Calculated properties

Task: estimate the r2SCAN result for a Ga atom (bonded to 4 O; 2.53 Å from the defect) at an O vacancy (charge +2; the missing O was bonded to 2 Ga and 2 Zn; nearest metals Zn at 1.8 Å, Zn at 2.5 Å, Ga at 2.5 Å, Ga at 2.6 Å and Zn at 3.5 Å) in low-density non-crystalline InGaZnO4 (mass density 5.24 g/cm³) (remark: not checked against measurements; a learned potential made the glass; includes a lasting rearrangement of the glass; without the cell's charged background, about 0.2 eV higher per unit of positive charge; with the core hole its sign may differ).
Answer: Ga 1s BE shift (initial state only) vs. mean Ga BE of the defect-free film -0.01 eV and initial-state Ga 1s core-level binding energy shift relative to the same atom in the defect-free structure 0.00 eV